Computed values

With hybrid DFT (HSE06), we obtain for the point defect V_Ge^0 in YRu2GeP (I4mm, No. 107) (25-atom cell) a density of states within about 0.4 eV of the Fermi level of 0.405 states/eV per atom. Calculations on La2CuGa4Al3 (C222) with r²SCAN+SOC yield a density of states within about 0.4 eV of the Fermi level of 0.277 states/eV per atom. With PET-OMat-S (machine-learned potential), we obtain for the Mn-Al compound MnAl5 (P6322, No. 182) (remark: without LO-TO splitting) a top optical phonon of 415 cm⁻¹. With r²SCAN+D3(BJ), we obtain for the point defect I_Te in HfSTe (P-3m1, No. 164) (1 in 8) a substitution energy of -0.2 eV. With DFT (r2SCAN), we obtain for the (001) surface of TiTaSn (I4/mmm) (14.6 Å film) a surface energy of 0.9 J/m². With DFT (r2SCAN), we obtain for a neutral Ni-on-Sn antisite in Sc5Ni2Sn (Fmmm) (32-atom cell) a density of states within about 0.4 eV of the Fermi level of 1.101 states/eV per atom. Calculations on Al substituting for Ta in theta-TaN (P-6m2) (1 in 18) with SG4 yield a density of states within about 0.4 eV of the Fermi level of 0.265 states/eV per atom. Calculations on the point defect S_O (3-fold site) in strontium titanium niobium oxide (SrTi2Nb2O6) (Cmmm, No. 65) (1 in 18) with DFT (r2SCAN) yield a calculated gap between filled and empty levels of 0.000 eV. When CoFe (Pm-3m) is measured, the ordered moment is 2.9 μB (for Fe). Calculations on B2 CoFe (Pm-3m) with DFT (LDA) yield a density of states within about 0.4 eV of the Fermi level of 1.073 states/eV per atom, a spin polarisation near the Fermi level of -65.54 % and a largest spin moment on one atom of 2.595 μB. With DFT (r2SCAN), we obtain for a (0 0 1)-oriented surface of scandium manganese carbide (Sc3MnC3) (Cmcm, No. 63) (11.7 Å film) a density of states within about 0.2 eV of the Fermi level of 0.528 states/eV per atom. With DFT (PBEsol), we obtain for a (1 0 0)-oriented surface of gadolinium nickel arsenide (GdNi4As2) (P42/mnm, No. 136) (3.6 Å film) a calculated band gap of 0.0 eV. With DFT (PBEsol), we obtain for a film, in (0001) orientation, of Hf-Ta-Nb compound HfTa2Nb2 (about 10 Å thick (on the ordered crystal's own axes), with Ti for the outermost Ta) a net moment of 0.2 μB per atom.